Computed values

Within PET-OMAD-S (machine-learned potential), ZnCd3S3Te (P3m1, #156) is found to have a ΔHf of -0.54 eV/atom.
Hf2Nb2CN (P3m1) was studied in r2SCAN, where its ΔHf equals -0.95 eV/atom.
Within MACE-MPA-0 (machine-learned potential), La2Mg2Sb2O (I4/mmm, #139) is found to have a ΔHf of -1.42 eV/atom.
intermetallic TiPdNi4 (F-43m, #216) was studied in WC (remark: doubtful: it includes the strain energy of another functional's geometry), where its ΔHf equals -0.34 eV/atom.
Within PET-OMat-S (machine-learned potential), Ba2SrIn2As4 (barium strontium indium arsenide) (C2/m, #12) is found to have a ΔHf of -0.83 eV/atom.
Within r2SCAN, MoCo2NiSi5 (Cm) is found to have a ΔHf of -0.35 eV/atom.
Mo2GaC (molybdenum gallium carbide) (R-3m, #166) was studied in PBEsol+SOC (remark: doubtful: it includes the strain energy of another functional's geometry), where its ΔHf equals -0.10 eV/atom.
Ru4SiGe (Pmn21) was studied in HSE06, where its ΔHf equals -0.35 eV/atom.
Within PET-MAD-S 1.6 (machine-learned potential), Hf4MoN4 (I4/m) is found to have a ΔHf of -1.59 eV/atom.
ordered Sn0.5Ge2.5C (Pmm2, #25) was studied in PBEsol+SOC (remark: doubtful: it includes the strain energy of another functional's geometry), where its ΔHf equals 0.45 eV/atom.
Within SCAN+rVV10, intermetallic NiAgPd2In2 (P3m1, #156) (remark: doubtful: it includes the strain energy of another functional's geometry) is found to have a ΔHf of -0.30 eV/atom.
Within r2SCAN, Nb4MoGe3 (niobium molybdenum germanide) (I4/mcm, #140) is found to have a ΔHf of -0.49 eV/atom.
Within PBEsol, NbAlF5 (Immm) (remark: doubtful: a missing or small moment may come from starting with too little spin, or none) is found to have a ΔHf of -2.58 eV/atom.
Within PBEsol, Ca2HfMoO6 (calcium hafnium molybdenum oxide) (Fm-3m, #225) is found to have a ΔHf of -2.85 eV/atom.
Within vdW-DF-cx, CdSc2HfO6 (cadmium scandium hafnium oxide) (P-6m2, #187) (remark: doubtful: it includes the strain energy of another functional's geometry) is found to have a ΔHf of -2.91 eV/atom.
Within r2SCAN, intermetallic Ta3Nb4Fe (P4/mmm, #123) (ferromagnetic) (remark: doubtful: it includes the strain energy of another functional's geometry) is found to have a ΔHf of 0.04 eV/atom.